Crystal	System	Functional	Remark	E$_{form}$,min + E$_{mig}$ (long-range), charge +1 [eV]
interstitial hydrogen in amorphous indium tin zinc oxide (In:Sn:Zn = 4:1:1)	number of atoms: 150, sample index: 6, Fermi level: CBM, reference: ½H$_{2}$	HSE06 (relaxed in HSE06)	a learned potential made the glass; the activation energy is too high, to judge by measurements on In-Ga-Zn oxides	-0.02
interstitial H in amorphous In-Zn oxide (In:Zn = 1:2)	156-atom sample no. 3, Fermi level at the conduction band minimum, against ½H2	HSE06	a learned potential made the glass; the activation energy is too high, to judge by measurements	-0.06
interstitial hydrogen in amorphous indium aluminum zinc oxide (In:Al:Zn = 3:1:2)	number of atoms: 154, sample index: 5, Fermi level: CBM, reference: ½H$_{2}$	HSE06	a learned potential made the glass; the activation energy is too high, to judge by measurements on In-Ga-Zn oxides	0.27
interstitial hydrogen in low-density amorphous InGaZnO$_{4}$ (5.53 g/cm³)	number of atoms: 168, sample index: 4, Fermi level: CBM, reference: ½H$_{2}$	HSE06 (relaxed in HSE06)	a learned potential made the glass; the activation energy is too high, to judge by measurements; corrected for the glass's own relaxation	0.39
interstitial hydrogen in amorphous indium gallium zinc oxide (In:Ga:Zn = 2:3:1)	number of atoms: 174, sample index: 1, Fermi level: CBM, reference: ½H$_{2}$	HSE06	a learned potential made the glass; the activation energy is too high, to judge by measurements	0.47
H_i defect in amorphous In-Zn oxide, cation ratio In:Zn = 5:1	number of atoms: 174, sample index: 5, Fermi level: CBM, reference: ½H$_{2}$	HISS	a learned potential made the glass; the activation energy is too high, to judge by measurements	0.07
interstitial hydrogen in amorphous indium gallium zinc oxide (In:Ga:Zn = 5:1:6)	number of atoms: 162, sample index: 1, Fermi level: CBM, reference: ½H$_{2}$	HSE06 (relaxed in HSE06)	a learned potential made the glass; the activation energy is too high, to judge by measurements	-0.08
interstitial H in amorphous In2O3 (in cells of 150 atoms)	number of atoms: 150, sample index: 2, Fermi level: CBM, reference: ½H$_{2}$	HSE06 (relaxed in HSE06)	a learned potential made the glass; the activation energy is too high, to judge by measurements on In-Ga-Zn oxides	-0.38
H_i defect in amorphous In-Hf oxide, cation ratio In:Hf = 5:1	number of atoms: 155, sample index: 5, Fermi level: CBM, reference: ½H$_{2}$	DD-PBE0	a learned potential made the glass; the activation energy is too high, to judge by measurements on In-Ga-Zn oxides	0.49
H_i defect in amorphous In-Si oxide, cation ratio In:Si = 5:1	number of atoms: 155, sample index: 1, Fermi level: CBM, reference: ½H$_{2}$	HSE06 (relaxed in HSE06)	a learned potential made the glass; the activation energy is too high, to judge by measurements on In-Ga-Zn oxides	0.01